DFT results

Within r2SCAN, Zr4TaZn5 (P4/mmm) is found to have a theoretical energy gap including spin-orbit interaction of 0.00 eV. La3OsCl3 (P2_1/m) was studied in r²SCAN+rVV10, where its theoretical energy gap including spin-orbit interaction equals 0.00 eV. Mg5Rh2Ir (I4/mmm) was studied in r2SCAN, where its theoretical energy gap including spin-orbit interaction equals 0.00 eV. Within r²SCAN+rVV10, Sc3Te2Se2 (C2/m) is found to have a theoretical energy gap including spin-orbit interaction of 0.00 eV. Within r2SCAN, Hf3PN (Cmcm) is found to have a theoretical energy gap including spin-orbit interaction of 0.00 eV. NiTiTe2 (Pmna) was studied in HSE06, where its theoretical energy gap including spin-orbit interaction equals 0.00 eV. La4PNTe2 (P2/m) was studied in HSE06, where its theoretical energy gap including spin-orbit interaction equals 0.00 eV. InSnTe2 (R-3m) was studied in r²SCAN+rVV10, where its theoretical energy gap including spin-orbit interaction equals 0.00 eV. Sc3IrIn3Si2 (P-62m) was studied in r2SCAN, where its theoretical energy gap including spin-orbit interaction equals 0.00 eV. Within r2SCAN, ZrAu5Zn4 (P4/mmm) is found to have a theoretical energy gap including spin-orbit interaction of 0.00 eV. Na4Y3InO8 (R-3m) was studied in HSE06, where its theoretical energy gap including spin-orbit interaction equals 4.47 eV. Co6IrPt (P-6m2) was studied in r2SCAN, where its theoretical energy gap including spin-orbit interaction equals 0.00 eV. Within r2SCAN, LaRhPdSn2 (P2_1/m) is found to have a theoretical energy gap including spin-orbit interaction of 0.00 eV. SrPu3V4O16 (P-4m2) was studied in r²SCAN+U, where its theoretical energy gap including spin-orbit interaction equals 0.00 eV. Within r²SCAN+rVV10, Au2InAlSe4 (I-4) is found to have a theoretical energy gap including spin-orbit interaction of 0.00 eV. La2RhPt9 (Cmmm) was studied in r2SCAN, where its theoretical energy gap including spin-orbit interaction equals 0.00 eV.